Computed values

HSE06 predicts that CoFe6 in R-3m has a net magnetic moment μ of 2.62 Bohr magnetons per atom.
HSE12+SOC gives Ag3Pt in I4/mmm a theoretical band-gap energy of 0.00 eV.